Computed values

alpha-quartz SiO2 (P3221), C on O's site next to C on O's site, charge -1, spin 1/2, about C1 symmetry, nucleus: O with 2 Si at 1.60 to 1.65 Å, 2.86 Å from the atom with the most spin by DD-PBE0 on HSE06 geometries -> a_iso(¹⁷O) -11.4 MHz, anisotropic part b of the ¹⁷O hyperfine interaction (A∥ = a_iso + 2b) -3.61 MHz, e²qQ/h for ¹⁷O -5.04 MHz, site spin magnetisation (Voronoi-cell integration) 0.022 electrons